At the r2SCAN+U level, tetragonal MnCdMgCl6 (space group P42nm, tetragonal) shows a cell volume per atom of 23.4 Å³/atom.
According to r²SCAN, tetragonal Pd2BaSi4 (space group I4/mmm, tetragonal) has an ε″ (interband, 0.5 eV) of 80, an ε″ (interband, 0.75 eV) of 47, an ε″ (interband, 1 eV) of 33, an ε″ (interband, 1.25 eV) of 20, an ε″ (interband, 1.5 eV) of 23 and an ε″ (interband, 2 eV) of 13.